r²SCANh predicts that Ba3Mg4Ge4 in Immm has a calculated minimum direct band gap of 0.26 eV, a calculated Eg (with SOC) of 0.08 eV, a density ρ of 4.56 g/cm³ and a signed distance to the hull of all other phases (positive above) of 56 meV atom⁻¹.
HSE06 hybrid DFT gives NbNaSiO₅ in P2₁/c a calculated minimum direct band gap of 5.04 eV.
r2SCAN meta-GGA predicts that the (10-11) surface of SiC in R-3m has a γ_surf of 3.16 J/m2. Experiment gives SiC (hexagonal, P63mc) a mean surface energy of 3 J/m².
r2SCAN meta-GGA predicts that a hydrogen interstitial (Hᵢ) in GaFe₆Ge in Fm-3m has a binding energy of an extra hydrogen atom to the host lattice of 0.01 eV, a relaxation volume of one H interstitial of 1.6 Å^3, a Δμ_tot of the cell upon incorporation of a single H atom of 0.43 μ_B and a loss of net moment upon insertion of a single hydrogen atom of -0.43 μ_B.
r²SCAN+rVV10 predicts that CuLu₂CsTeSe₃ in Cmc2₁ has a density ρ of 6.96 g/cm³, a signed distance to the hull of all other phases (positive above) of 96 meV atom⁻¹ and a cohesive energy of 4.62 eV/atom.
r2SCAN meta-GGA predicts that TiSc₂CO₂ in P6₃/mmc has a bulk modulus of 192 GPa.
r2SCAN meta-GGA gives Cu5Au3Te in P4/nmm a formation energy of -0.03 eV/atom.
r2SCAN meta-GGA gives Ir₆Pd₃Cs₂Te₁₂ in P-31m an average volume per atom of 27.2 Å³/atom.
r2SCAN meta-GGA gives the (112) surface of YBCO (Ba2YCu3O7) a γ_surf of 0.99 J/m2.
r2SCAN meta-GGA gives the (10-11) surface of Zr2Fe3Co in R-3m a γ_surf of 2.39 J/m2.
r2SCAN meta-GGA predicts that AlMg₂Y₃Si₂O₁₂ in I4₁/acd has a density ρ of 4.43 g/cm³, a signed distance to the hull of all other phases (positive above) of -13 meV atom⁻¹ and a cohesive energy of 6.59 eV/atom.
HSE06 hybrid DFT predicts that SrC₂-II (remark: or more) has a min[E_CB2(k) − E_CB1(k)] for k near the CBM (HSE06) of 3 eV.
r²SCAN+rVV10 gives Re₂Zn₄Te₅O₂₆ in R-3 a density ρ of 6.20 g/cm³ and a cohesive energy of 4.28 eV/atom.
r2SCAN meta-GGA gives the (01-12) Ni₂₅Si₉ surface in P-3 (no spin) a γ_surf of 2.30 J/m2.
r2SCAN meta-GGA gives Ir₂Ru in P-3m1 a shear modulus of 242 GPa and an elastic modulus of 595 GPa.
r2SCAN meta-GGA gives Hf2CN in R-3m a bulk modulus of 264 GPa.
r2SCAN meta-GGA predicts that KLaTe2 in R-3m has a net spin moment of 0.00 μB per atom.
r²SCAN+rVV10 predicts that Pu₂Ba₂KO₆F in Cmc2₁ has an average volume per atom of 17.8 Å³/atom.
r²SCAN+rVV10 predicts that Ta₉Au₂BiAg₈Cs₂₀Te₄₀ in F222 has an average volume per atom of 40.1 Å³/atom.
r2SCAN meta-GGA gives half-Heusler LuPtSb in F-43m an average volume per atom of 22.8 Å³/atom.
r2SCAN meta-GGA gives Be₇Co₄Ti₃Si in Fm-3m a bulk modulus of 172 GPa.
r2SCAN meta-GGA predicts that Pd₆K₂B₃ in P-3 has a density ρ of 4.25 g/cm³, a cohesive energy of 4.11 eV/atom and an electronic density of states at the Fermi level N(EF) of 0.359 per eV per atom.
r²SCAN+rVV10 predicts that VLi₂F₆ in P2/m has a formation energy of -3.19 eV/atom.
r²SCAN+rVV10 gives Zn15SiSe6S10 in R3m a density ρ of 4.51 g/cm³, a signed distance to the hull of all other phases (positive above) of 81 meV atom⁻¹ and a cohesive energy of 3.22 eV/atom.
r2SCAN meta-GGA predicts that the (113) Mo₇Nb surface in P4/mmm has an E_vac − EF of 4.25 eV.
r2SCAN meta-GGA predicts that Al₃OsNb₂ in P6₃/mmc has an rms group velocity of electrons at the Fermi energy of 3.57 10⁵ m/s, a Drude plasma frequency for E ∥ a of 3.38 eV, a plasma frequency ωp along b of 3.38 eV and a ħω_p,c of 3.54 eV.
r2SCAN meta-GGA predicts that NbSnCrO₆ in P4₂nm has a formation energy of -2.40 eV/atom.
r²SCAN+rVV10 gives the (001) ordered ZnBe₄Se₃.₅S₁.₅ surface in P1 a γ_surf of 0.64 J/m2.
r2SCAN meta-GGA predicts that Pt₉Pd₄Hf₂ in P6₃/mcm has a net spin moment of 0.00 μB per atom.
r2SCAN meta-GGA predicts that Sc2ZrO4 in Cmcm has a net spin moment of 0.04 μB per atom.
r²SCAN+rVV10 gives AlSbO4 in Pna21 a formation energy of -2.36 eV/atom.
HSE06 hybrid DFT gives NiSr₂SbO₆ in I4/m a calculated Eg of 1.31 eV.